Calculated properties

Compound, Symmetry, System, Theory, Remark, Result
β-Si3N4(0001) with NH2 and NH coverages of 6.0 and 6.0 nm⁻², -, "band of the umbrella of CH3 bonded to N (mixed with the antisymmetric deformation of CH3 bonded to N; 4 modes per cell) at the reacting site after the step N-H* + SiMe2(NMe2)2 → N-SiMe(NMe2)2* + CH4, 1.5 nm² cell", r²SCAN+rVV10, not checked against measurements; the product may have lower forms, "infrared intensity (per cell, field normal to the surface) 1.5 km/mol"
gas-phase reaction PtCl4 → PtCl3 + Cl, -, -, PBE0-D3(BJ), not checked against measurements; the functionals disagree widely, bond dissociation enthalpy at 298 K 192.0 kJ/mol; reaction entropy at 298 K and 1 bar 147 J/(mol K)
amorphous HfO2 with 6.7 OH per nm², -, "N atom (bonded to 2 C and Hf, and to Hf of the surface) of intact adsorbed Hf(NMe2)4, coverage 0.84 per nm²", r²SCAN ΔSCF on r²SCAN+rVV10 geometries, "its lab check passed, but had no case like this; one small patch, and a learned potential made the glass; at best metastable, as a reacted form is lower; a bond of the surface opens", "core-level N 1s binding energy (from the vacuum level of the adsorbate-free surface, calibrated to one measured line) 402.87 eV"
the gas-phase abstraction Al(CH3CH(CH3)O)(CH3)2 + OH → Al(CH3CH(CH3)O)(CH2)(CH3) + H2O, -, -, ωB97X-D3(BJ), -, C-H distance (reacting bond in the first reactant) 1.10 Å; C-H Mayer bond order (reacting bond in the first reactant) 0.93; Hirshfeld charge on the Al in the first reactant 0.61 e; Hirshfeld charge on the C at the reaction site in the first reactant -0.31 e
bare Cu(111), -, "reaction [C8H17S]* + Hf(NMe2)4 → NMe2* + [C8H17S]Hf(NMe2)3 (Hf(NMe2)4 = tetrakis(dimethylamido)hafnium) at a full inhibitor layer of 1-octanethiol (bound by OctSH → C8H17S* + ½ H2; 6.1 per nm²), less one molecule per cell,, 1.48 nm² cell, gas at 10 Pa", transition-state theory on r²SCAN+rVV10, "not checked against measurements; from a constrained structure, not a true saddle; the final products' energy is unknown; with estimated vibrations", "log10 of the net rate per site in s⁻¹, ignoring competing reactions (150 °C) -65.4; log10 of the net rate per site in s⁻¹, ignoring competing reactions (250 °C) -53.9; log10 of the net rate per site in s⁻¹, ignoring competing reactions (350 °C) -46.1"
otherwise H-terminated Si(001)-2×1, -, "band of the antisymmetric B-Cl stretch of Cl bonded to B (one mode per cell) at the reacting site after the step BCl3(g) → BCl2* + Cl* (at the two atoms of one dimer (bare Si and bare Si)), 2.4 nm² cell", r²SCAN+rVV10, the product may have lower forms, harmonic wavenumber 886 cm-1
"W (110), bare", -, "HfI4 adsorbed on a full inhibitor layer of aniline (bound by aniline → C6H6N* + ½ H2; 2.0 per nm²), less one molecule per cell,, 1.48 nm² cell", r²SCAN+rVV10, not checked against measurements, molecular adsorption energy (negative if bound) -4.62 eV
MoH2Cp2 adsorbed on Mo(110) precovered with 4.6 H per nm², -, 1.75 nm² cell, r²SCAN+rVV10//rev-vdW-DF2, the same calculation in rev-vdW-DF2 missed its lab check on clean surfaces, adsorption energy (negative if bound) -4.93 eV
Ir(111) bearing 3.9 terrace O per nm², -, "etch step *IrO + *O → IrO2(g) (the Ir is an adatom, and takes O from the terrace), 1.02 nm² cell", rev-vdW-DF2//r²SCAN+rVV10, not checked against measurements, "reaction energy (to the adsorbed products, before desorption) 0.27 eV"
arsenic triselenide (As2Se3), C2/m, interstitial H atom, r²SCAN+rVV10 with HSE06 band edges, a lower state may be missing; this method missed its lab check, transition level above valence band (+1/-1) 0.65 eV; transition level below conduction band (+1/-1) 0.41 eV
gaseous ZrH2, -, name: zirconium dihydride, ωB97M-V without VV10//ωB97X-D3(BJ), not checked against measurements, mean static electronic polarizability 12.6 Å³
S at the coincidence-site interface formed by Cu(111) and wurtzite-type AlN(0001) with Al termination, -, "substituting on the most compressed Cu site, one solute atom per 0.72 nm², matched at 13:9 surface cells, rotated by 13.9°, AlN strained by -2.2% and -2.2%", r²SCAN, "not checked against measurements; an idealized interface, with no sites tried inside the AlN", segregation energy from a substitutional site in bulk Cu (negative if bound) -0.10 eV
dissociation step *Ti(HCl)NCl → *TiNCl + *HCl on the (100) facet of TiN terminated by both N and Ti, -, -, harmonic transition-state theory on optB88-vdW//rev-vdW-DF2, the same calculation in rev-vdW-DF2 missed its lab check on barriers; freeing the products takes more than this barrier; a reactant or product has no intact minimum, log10 of the forward rate constant in s⁻¹ (200 °C) 10.8; log10 of the forward rate constant in s⁻¹ (300 °C) 11.1; log10 of the forward rate constant in s⁻¹ (400 °C) 11.3
Pca2_1 ZrO2 (111) slab in vacuum (5 cation layers), -, "polar axis c, with 1 × (O added as a peroxide) on each face per 46 Å² cell", r²SCAN+rVV10, not checked against measurements; it may have no barrier to the lower form; only metastable, effective coordination number in cation layer 1 (counted from the polarization's positive face) 6.2; effective coordination number in cation layer 2 (counted from the polarization's positive face) 6.5; effective coordination number in cation layer 3 (counted from the polarization's positive face) 6.6; effective coordination number in cation layer 4 (counted from the polarization's positive face) 6.5; effective coordination number in cation layer 5 (counted from the polarization's positive face) 6.0
"clean Si(001)-2×1, strained by −1.5% in its plane", -, "neutral Ge atom on Si's site, 2.29 nm² cell", HSE06-D3(BJ)//r²SCAN+rVV10, r2SCAN+rVV10 missed its lab check, segregation energy from the ninth atomic layer to the sixth atomic layer (negative if favourable) 0.00 eV
Cu2O(100) with 5.6 bridging OH/nm² (model of native copper oxide), -, "reaction C6H11O* + H2O → C6H12O + OH* at a full inhibitor layer of 3-hexyne (bound by hexyne + H* → C6H11*; 2.8 per nm²), 1.43 nm² cell", r²SCAN+rVV10, the reference surface relaxed to a lower form, "H-O distance at the transition state (a bond that the reaction forms) 1.53 Å; O-Cu distance at the transition state (a bond that the reaction forms) 2.04 Å; O-H distance at the transition state (a bond that the reaction breaks) 1.02 Å; C-Cu distance at the transition state (a bond that the reaction breaks, shorter of two) 1.98 Å; C-Cu distance at the transition state (a bond that the reaction breaks, longer of two) 2.24 Å; O-Cu distance at the transition state (a bond that the reaction breaks) 2.44 Å"
SiO2 on Si(001) under 1.5% biaxial tension, -, O atom (bonded to 3 Si at 1.75 to 1.92 Å; 2.6 Å from the defect's centre; 1.6 Å into the Si from the interface) at interstitial H (charge +1; 0.4 Å into the amorphous SiO2 from the interface) in a stack, HSE, one small model of the interface; includes a wider rearrangement of the stack, intrinsic-atomic-orbital (IAO) charge of O (ground state) -0.80 e
the aqueous cleavage of the Si-O bond of Si(OSiH3)2(CH3)-OSiH3 (a cluster model of a low-k organosilicate) by HF2⁻, -, "3 further explicit waters, etchant at 1 mol/L, associative path", DLPNO-CCSD(T)/CBS//B3LYP-D4 plus ωB97M-V/SMD solvation, this method missed its lab check, "Gibbs energy of the reactant complex relative to the separated reactants (25 °C) 35.6 kJ/mol; Gibbs energy of the first transition state relative to the separated reactants (Si-F forms, 25 °C) 70.8 kJ/mol; Gibbs energy of the intermediate relative to the separated reactants (adduct, 25 °C) 56.5 kJ/mol; Gibbs energy of the second transition state relative to the separated reactants (Si-O breaks and H transfer, 25 °C) 70.3 kJ/mol; Gibbs energy of the product complex relative to the separated reactants (25 °C) 36.8 kJ/mol"
4H-silicon carbide, -, "antisite C on the Si sublattice complexed with a P atom occupying a Si lattice site, 4H polytype, charge +1, C1 symmetry, local vibrational mode: the highest of 7, mostly of atoms other than the defect's C and P, in a phonon gap", r²SCAN, -, "share of the mode's kinetic energy (on a C 1.68 Å from the defect's C, the higher in share of 2 such) 0.17; share of the mode's kinetic energy (on a C 1.67 Å from the defect's C) 0.11; share of the mode's kinetic energy (on a C 1.68 Å from the defect's C, the lower in share of 2 such) 0.08; share of the mode's kinetic energy (on a C 1.81 Å from the defect's P) 0.05; share of the mode's kinetic energy (on a C 1.72 Å from the defect's C) 0.04; share of the mode's kinetic energy (on a C 1.84 Å from the defect's P) 0.04"
wurtzite zinc oxide, -, interstitial F atom, r²SCAN, -, Bader charge of the F atom (defect charge -1) -0.81 e
amorphous In-Zn oxide (In:Zn = 1:1), -, "O atom (neighbours Zn at 1.85 Å (which has 4 O), In at 2.13 Å (6 O), In at 2.19 Å (6 O); 3.82 Å from the defect) at an O vacancy (charge 0; the missing O was bonded to 4 In; nearest metals In at 1.7 Å, In at 2.2 Å, In at 2.3 Å, In at 2.6 Å and Zn at 3.1 Å), 1 eV broadening, energy scale calibrated to ZnO's measured peak", r²SCAN with half a core hole, such values missed their lab check; a learned potential made the glass; includes a lasting rearrangement of the glass, onset of the O K-edge absorption (where the cross-section reaches 0.25 Mb) 530.81 eV; centroid of the O K-edge absorption (over 528 to 548 eV) 538.60 eV; peak energy of the O K-edge absorption (1st of 4 peaks) 534.2 eV; peak energy of the O K-edge absorption (2nd of 4 peaks) 539.7 eV; peak energy of the O K-edge absorption (3rd of 4 peaks) 544.7 eV; peak energy of the O K-edge absorption (4th of 4 peaks) 547.4 eV
cleavage of the SiF-Si bond beneath the dimer of the H-capped Si9 cage model of Si(100) by OH⁻ in water, -, "3 further explicit waters, etchant at 1 mol/L, associative path", r²SCAN-D4/SMD//B3LYP-D4, this method missed its lab check; the change with temperature is unreliable, "log10 of the Eyring rate per bond in s⁻¹ (80 °C, 1 mol/L of etchant) 6.4"
bare Ru(0001), -, "reaction [C6H15O3Si]* + Hf(OtBu)4 → OtBu* + [C6H15O3Si]Hf(OtBu)3* (Hf(OtBu)4 = tetrakis(tert-butoxo)hafnium) at a full inhibitor layer of trimethoxy(propyl)silane (bound by Si(nPr)(OMe)3 → SiC6H15O3* + ½ H2; 1.9 per nm²), less one molecule per cell,, 1.57 nm² cell, gas at 10 Pa", transition-state theory on r²SCAN+rVV10, not checked against measurements; an unconfirmed saddle; with estimated vibrations, log10 of the prefactor of the reaction from the adsorbed state in s⁻¹ (250 °C) 11.8; log10 of the rate constant of the reaction from the adsorbed state in s⁻¹ (250 °C) -9.0
amorphous In-Ga-Zn oxide (In:Ga:Zn = 2:3:1), -, "O atom (neighbours Zn at 1.85 Å (which has 3 O), In at 2.06 Å (4 O), In at 2.10 Å (6 O); 3.24 Å from the defect) at an O vacancy holding one H (charge 0; as H on metal; the missing O was bonded to 1 In and 2 Ga; nearest metals In at 2.0 Å, Zn at 2.2 Å, In at 3.1 Å, Ga at 3.2 Å and Ga at 3.2 Å)", r²SCAN, not checked against measurements; a learned potential made the glass; this form is never the stable one in HSE06, isotropic ¹⁷O hyperfine coupling -64.2 MHz; principal ¹⁷O hyperfine value (smallest in size) -54.1 MHz; principal ¹⁷O hyperfine value (middle in size) -54.4 MHz; principal ¹⁷O hyperfine value (largest in size) -84.1 MHz
gaseous Mo(NtBu)2Me2, -, name: bis(tert-butylimido)dimethylmolybdenum, ωB97M-V without VV10//ωB97X-D3(BJ), -, dipole moment 1.30 D
gas-phase dissociative electron attachment e⁻ + ZnMe(hfac) → Zn(hfac) + CH3⁻, -, hfac: hexafluoroacetylacetonato, ωB97M-V//ωB97X-D3(BJ), not checked against measurements, thermochemical threshold energy at 0 K 3.15 eV
aqueous [Cd(OH)3(H2O)2]⁻ ion, -, "trigonal bipyramidal, singlet", B3LYP-D4/C-PCM with 12 explicit outer waters, -, mean bond length from Cd to hydroxide 2.196 Å; mean bond length from Cd to water 2.513 Å; mean number of hydrogen bonds donated to the outer waters 7; mean number of hydrogen bonds accepted from the outer waters 7
"Si2Cl6 on dehydrated amorphous SiO2 with strained, exposed Si and 1.4 free OH/nm²", -, "coverage 0.69 per nm², intact", r²SCAN+rVV10, "one small patch, and a learned potential made the glass; the surface is metastable, as it has a lower form; at best metastable, as a reacted form is lower in r2SCAN+rVV10", net Bader charge on the adsorbate 0.03 e; vacuum level shift on adsorption -0.01 eV
H2PO4(1−) (solvent: water), -, "singlet, protonated at phosphoryl O ×2; ligand, in any protonation state: phosphate", ωB97M-V/SMD//B3LYP-D4 with no outer waters, -, intrinsic atomic orbital charge on the most negative donor atom -1.15 e; intrinsic atomic orbital charge on the most positive H 0.425 e
"one Mo atom on suspended single-layer 1T-PtS2 with a closest-spaced pair of V_S, one per face", -, -, r²SCAN+rVV10, not checked against measurements; the empty opening is metastable; a trap on the path costs more to leave; assumes that the spin changes freely; leaving the opening costs more, barrier to pass through the sheet from where it lands 1.09 eV
InGaZnO4 quenched into the amorphous state at 3 K ps⁻¹, -, "O atom (bonded to 3 In and 1 Ga; to 2 In and 1 Ga without the defect; 2.57 Å from the defect) at interstitial H (charge -1; as a hydroxyl; nearest metals Ga at 2.4 Å, Zn at 2.5 Å, Zn at 2.6 Å, In at 2.7 Å and In at 2.8 Å)", HSE06 on r²SCAN geometries, "such values missed their lab check; a learned potential made the glass; metals trap two of the electrons, and in HSE06 such forms are almost never as stable as charge +1; includes a lasting rearrangement of the glass", quadrupole coupling C_Q of ¹⁷O 3.93 MHz
NF2 + H⁺ + 2e⁻ channel in the electron ionization of gas-phase NHF2, -, -, PBE0-D3(BJ)//ωB97X-D3(BJ), not checked against measurements, thermochemical threshold energy at 0 K 16.55 eV